Task: estimate the WC result for the (110) surface of HfZrAg2 in P4mm (7.3 Å film).
Answer: work function φ 3.9 eV